{"formula": "α-cristobalite SiO2(101) with 4.9 single silanols per nm²", "case": "band of the rock of CH3 bonded to C (the 3rd highest in wavenumber of 5 such; one mode per cell) at the reacting site after the step O-HfCl3* + tBuOH → O-HfCl2(OtBu)* + HCl (earlier: HfCl4 binds at O-H and loses Cl as HCl), 1.6 nm² cell", "xc": "GGA-PBEsol", "remark": "not checked against measurements; the product may have lower forms; rough, from few k-points", "total in-plane IR intensity per cell (both components added) [km/mol]": 2.0}